Computed values

| crystal | space group | system | method | result |
|---|---|---|---|---|
| rhombohedral BiMg2Sc3S8 | R-3m | start: r²SCAN, carriers: holes | G0W0 from r2SCAN, with spin-orbit coupling where it matters, at 300 K | density-of-states mass of the holes by G0W0 4.19 mₑ |
| rhombohedral Li2Sr2Ca2Ge2Te4Se3 | R-3m | - | a learned potential, harmonic, on a structure that the potential relaxed and DFT didn't | lowest optical phonon at Γ (negative if imaginary) by a learned potential 28 cm⁻¹; highest phonon at Γ without the LO shift by a learned potential 330 cm⁻¹; lowest phonon among the waves that double the cell (negative if imaginary) by a learned potential 15 cm⁻¹; most imaginary phonon (negative, or 0 if there is none) by a learned potential 0 cm⁻¹; top of the phonon spectrum by a learned potential 358 cm⁻¹; mean phonon frequency by a learned potential 138 cm⁻¹ |
| α-PbO | P4/nmm | - | r2SCAN+rVV10 | net magnetic moment 0.00 μB/atom |
| trigonal GaAlN2 | P3m1 | - | HSE | net magnetic moment 0.00 μB/atom |